Calculated properties

According to vdW-DF-cx, B2 MgAu (space group Pm-3m) (-2.4% uniaxial strain along [001]) has a density of states N(E) averaged over approximately EF ± 0.2 eV of 0.275 states/eV per atom, an avg. Fermi velocity vF of 13.10 10⁵ m/s, a polarization-averaged intraband plasma energy of 8.832 eV, an intraband plasma energy for polarisation parallel to the basal plane of 8.850 eV, a c-axis Drude plasma frequency of 8.794 eV and a ρ0λ averaged over transport directions of 8.695 10⁻¹⁶ Ω m².
At the optB88-vdW level, tetragonal KCu2Se2 (space group I4/mmm, tetragonal) shows a density of states N(E) averaged over approximately EF ± 0.2 eV of 0.499 states/eV per atom.
At the DFT-PBE level, tetragonal Zr4CN3 (space group P4/mmm, tetragonal) (at the lattice parameters of Ti4CN3) shows a density of states N(E) averaged over approximately EF ± 0.2 eV of 0.259 states/eV per atom.
At the DFT-PBEsol level, tetragonal W3Ti2 (space group I4/mmm, tetragonal) (at the lattice parameters of W3Mo2) shows a density of states N(E) averaged over approximately EF ± 0.2 eV of 1.137 states/eV per atom, a polarization-averaged intraband plasma energy of 5.420 eV, an intraband plasma energy for polarisation parallel to the basal plane of 5.864 eV, a c-axis Drude plasma frequency of 4.401 eV, a ρ0λ averaged over transport directions of 7.045 10⁻¹⁶ Ω m² and a ρλ figure of merit for basal-plane transport of 5.893 10⁻¹⁶ Ω m².
According to LDA (VWN), tetragonal TiTaNb2 (space group P4mm, tetragonal) (at the lattice parameters of TiTaMo2) has a density of states N(E) averaged over approximately EF ± 0.2 eV of 1.527 states/eV per atom and an avg. Fermi velocity vF of 4.095 10⁵ m/s.
According to DFT-PBE, alpha-Zr (space group P63/mmc, hexagonal) has a density of states N(E) averaged over approximately EF ± 0.2 eV of 1.026 states/eV per atom and an avg. Fermi velocity vF of 3.265 10⁵ m/s.
At the optB88-vdW level, CsCl-type RhIn (space group Pm-3m) shows a density of states N(E) averaged over approximately EF ± 0.2 eV of 0.674 states/eV per atom and an avg. Fermi velocity vF of 3.780 10⁵ m/s.
At the PW91 level, cubic LiGa2 (space group Fm-3m, cubic) shows a density of states N(E) averaged over approximately EF ± 0.2 eV of 0.399 states/eV per atom and an avg. Fermi velocity vF of 11.56 10⁵ m/s.
According to DFT-PBE, silver subfluoride (Ag2F) (space group P-3m1, trigonal) has a density of states N(E) averaged over approximately EF ± 0.2 eV of 0.120 states/eV per atom.
At the DFT (LDA) level, AlB2-type VB2 (pressurized to 10 GPa) shows a density of states N(E) averaged over approximately EF ± 0.2 eV of 0.368 states/eV per atom, an avg. Fermi velocity vF of 5.260 10⁵ m/s, a polarization-averaged intraband plasma energy of 6.396 eV, an intraband plasma energy for polarisation parallel to the basal plane of 6.107 eV, a c-axis Drude plasma frequency of 6.938 eV and a ρ0λ averaged over transport directions of 6.885 10⁻¹⁶ Ω m².
At the vdW-DF level, D022 TaNi3 (space group I4/mmm, tetragonal) shows a density of states N(E) averaged over approximately EF ± 0.2 eV of 0.403 states/eV per atom and an avg. Fermi velocity vF of 4.163 10⁵ m/s.
At the AM05 level, trigonal TaMo2 (space group P-3m1, trigonal) shows a density of states N(E) averaged over approximately EF ± 0.2 eV of 0.500 states/eV per atom, an avg. Fermi velocity vF of 7.371 10⁵ m/s, a polarization-averaged intraband plasma energy of 7.681 eV, an intraband plasma energy for polarisation parallel to the basal plane of 7.551 eV, a c-axis Drude plasma frequency of 7.935 eV and a ρ0λ averaged over transport directions of 7.439 10⁻¹⁶ Ω m².
At the DFT-PBEsol level, AlB2-type NbB2 (space group P6/mmm, hexagonal) shows a density of states N(E) averaged over approximately EF ± 0.2 eV of 0.330 states/eV per atom, an avg. Fermi velocity vF of 8.351 10⁵ m/s, a shear modulus (VRH average) of 217.6 GPa, a Hill Young's modulus EH of 526.7 GPa, a C11 of 617.2 GPa and a C12 of 124.8 GPa. In experiments on it, the Young's modulus is 630 GPa.
According to DFT-PBE, A15 V3Sn (space group Pm-3n) has a density of states N(E) averaged over approximately EF ± 0.2 eV of 1.435 states/eV per atom.
According to DFT-r2SCAN, cubic ordered Zr0.25Ti0.75N (space group Pm-3m, cubic) has a density of states N(E) averaged over approximately EF ± 0.2 eV of 0.421 states/eV per atom.
At the DFT (LDA) level, rock-salt SiC (space group Fm-3m, cubic) shows a density of states N(E) averaged over approximately EF ± 0.2 eV of 0.153 states/eV per atom and an avg. Fermi velocity vF of 5.120 10⁵ m/s.
According to DFT-PBEsol, rhombohedral Sb (space group R-3m) (+1% uniaxial strain along [1-100], other dimensions held) (remark: doubtful) has a density of states N(E) averaged over approximately EF ± 0.2 eV of 0.076 states/eV per atom, a polarization-averaged intraband plasma energy of 2.479 eV and a ρ0λ averaged over transport directions of 74.88 10⁻¹⁶ Ω m².
At the DFT-PBEsol level, purple plague (AuAl2) shows a density of states N(E) averaged over approximately EF ± 0.2 eV of 0.303 states/eV per atom, an avg. Fermi velocity vF of 10.90 10⁵ m/s, a shear modulus (VRH average) of 41.84 GPa, a Hill Young's modulus EH of 112.0 GPa, a C11 of 154.8 GPa and a C12 of 95.99 GPa.
According to DFT-PBE, CrB-type NiB has a density of states N(E) averaged over approximately EF ± 0.2 eV of 0.286 states/eV per atom, an avg. Fermi velocity vF of 4.560 10⁵ m/s, a polarization-averaged intraband plasma energy of 4.950 eV and a ρ0λ averaged over transport directions of 10.89 10⁻¹⁶ Ω m².
According to PBEsol+SOC, AlB2-type HfB2 (+1.5% [1-100]/[11-20] shear strain) has a density of states N(E) averaged over approximately EF ± 0.2 eV of 0.098 states/eV per atom.
At the BLYP level, cubic HfN (space group Fm-3m, cubic) (at the lattice parameters of HfC) shows a density of states N(E) averaged over approximately EF ± 0.2 eV of 0.352 states/eV per atom and an avg. Fermi velocity vF of 9.818 10⁵ m/s.
According to WC, A15 Mo3Os (space group Pm-3n, cubic) has a density of states N(E) averaged over approximately EF ± 0.2 eV of 1.032 states/eV per atom.
According to LAK, tetragonal AlCu (space group P4/nmm, tetragonal) has a density of states N(E) averaged over approximately EF ± 0.2 eV of 0.214 states/eV per atom and an avg. Fermi velocity vF of 9.999 10⁵ m/s.
At the DFT-r2SCAN level, trigonal ordered Hf0.5Ti1.5AlC (space group P3m1, trigonal) shows a density of states N(E) averaged over approximately EF ± 0.2 eV of 0.327 states/eV per atom, a shear modulus (VRH average) of 119.0 GPa, a Hill Young's modulus EH of 279.9 GPa, a C11 of 313.9 GPa, a C12 of 64.24 GPa and a C13 of 64.76 GPa.